Calculated properties

triclinic C14H26Cu2N4O10 [P-1, no. 2] by r2SCAN+rVV10 => formation energy from the elements -0.50 eV/atom
triclinic C44H28 [P-1, no. 2] by r2SCAN+rVV10 => formation energy from the elements 0.05 eV/atom
orthorhombic TiNa2Cs3P3 [Cmce, no. 64] by r2SCAN+rVV10 => formation energy from the elements -0.73 eV/atom
tetragonal Ru5TiSc2Si2 [P4/mbm, no. 127] by DFT-r2SCAN => formation energy from the elements -0.76 eV/atom
orthorhombic RuY4Te3 [Cmmm, no. 65] by r2SCAN+rVV10 => formation energy from the elements -1.23 eV/atom
tetragonal Rb2TeBr6 by r2SCAN+rVV10 => formation energy from the elements -1.19 eV/atom
Ca2Ni4SnAs3 [P-4m2] by DFT-r2SCAN => formation energy from the elements -0.63 eV/atom
tetragonal Zn3PdLa2Ge4 [P-4m2, no. 115] by DFT-r2SCAN => formation energy from the elements -0.62 eV/atom
Mn2B2C10O11Br2 [C2/c] by r2SCAN+rVV10 => formation energy from the elements -0.79 eV/atom
monoclinic Zn11AgCa [C2/m, no. 12] by DFT-r2SCAN => formation energy from the elements -0.14 eV/atom
Mn2Sb3 [R-3c] by DFT-r2SCAN => formation energy from the elements -0.07 eV/atom
tetragonal CuIr4Y2Si3 [P-4m2, no. 115] by DFT-r2SCAN => formation energy from the elements -0.99 eV/atom
cubic CeB6 [Pm-3m, no. 221] by DFT-r2SCAN => formation energy from the elements -0.58 eV/atom [measured: formation enthalpy -0.502 eV/atom (298 K)]
SrPtAuSn2 [P4/nmm] by DFT-r2SCAN => formation energy from the elements -0.75 eV/atom
trigonal AlCr8Ta2Hf [P3m1, no. 156] by DFT-r2SCAN => formation energy from the elements 0.09 eV/atom
KCdPdCl6 [C2] by r2SCAN+rVV10 => formation energy from the elements -1.26 eV/atom
orthorhombic Cu4Hf3Si4 [Immm, no. 71] by DFT-r2SCAN => formation energy from the elements -0.54 eV/atom
C14H12ClNO [Pc] by r2SCAN+rVV10 => formation energy from the elements -0.10 eV/atom
V2Rh9Cu [P4/mmm] by DFT-r2SCAN => formation energy from the elements -0.28 eV/atom
LaNiCuGa [R3m] by DFT-r2SCAN => formation energy from the elements -0.43 eV/atom
orthorhombic Sn5Ca [Cmmm, no. 65] by DFT-r2SCAN => formation energy from the elements -0.15 eV/atom
La2Al2Se [R-3m] by r2SCAN+rVV10 => formation energy from the elements -1.24 eV/atom
tetragonal Zn2DyGdAs2O2 [P4mm, no. 99] by DFT-r2SCAN => formation energy from the elements -2.03 eV/atom
tetragonal Zn4CuBa4 [P42/nmc, no. 137] by r2SCAN+rVV10 => formation energy from the elements -0.08 eV/atom
cubic VLi6At8 [Fm-3m, no. 225] by r2SCAN+rVV10 => formation energy from the elements -1.03 eV/atom
Li2CoGeO4 [Pc] by r2SCAN+U => formation energy from the elements -1.99 eV/atom
monoclinic K2CeP2O8 [P21/c, no. 14] by DFT-r2SCAN => formation energy from the elements -2.81 eV/atom
tetragonal BiSr2Ba2SbO [I4mm, no. 107] by r2SCAN+rVV10 => formation energy from the elements -1.83 eV/atom
cubic WSi [P213, no. 198] by DFT-r2SCAN => formation energy from the elements -0.16 eV/atom
tetragonal Ir4La2SbAs3 [P-4m2, no. 115] by DFT-r2SCAN => formation energy from the elements -0.80 eV/atom
RhNbO4 [Cmmm] by DFT-r2SCAN => formation energy from the elements -2.03 eV/atom
Sr2FeAsO6 [Fm-3m] by r2SCAN+U => formation energy from the elements -2.38 eV/atom